According to rev-vdW-DF2, an ordered monolayer of the thiol C12H10S (R-SH → RS* + ½ H2, R = biphenyl-4-yl) on bare Cu(100) substrate (coverage 5.26 molecules nm⁻², 2 per surface cell) (remark: this kind of calculation missed its lab check; without the metal adatoms that real thiolates bind; such tilts were far too large) has a mean polar angle of the tail axes w.r.t. the surface normal of 6 degrees. According to rev-vdW-DF2, an ordered monolayer of the alkyne C6H10 (Si-H* + R-C≡CH → Si-CH=CHR*, R = butyl) on Si(111) with a full monolayer of atomic H in atop positions (coverage 3.13 molecules nm⁻², 2 per surface cell) (remark: this kind of calculation missed its lab check; such tilts were far too large) has a mean polar angle of the tail axes w.r.t. the surface normal of 77.5 degrees. At the rev-vdW-DF2 level, an ordered monolayer of the sulfonic acid C10H5F17O3S (R-SO3H → RSO3* + H*, R = 1H,1H,2H,2H-perfluorodecyl, H* on a surface anion) on bare α-Al2O3(0001) slab (coverage 3.41 molecules nm⁻², 2 per surface cell) (remark: this kind of calculation missed its lab check; such tilts were far too large) shows a mean polar angle of the tail axes w.r.t. the surface normal of 38.5 degrees. At the rev-vdW-DF2 level, an ordered monolayer of the phosphonic acid C8H19O3P (R-PO(OH)2 → RPO3H* + H*, R = octyl, H* on a surface anion) on clean monoclinic HfO2(-111) (coverage 4.58 molecules nm⁻², 2 per surface cell) (remark: this kind of calculation missed its lab check; such tilts were far too large; a proton has passed between the heads, so the equation gives their average form) shows a mean polar angle of the tail axes w.r.t. the surface normal of 15.5 degrees.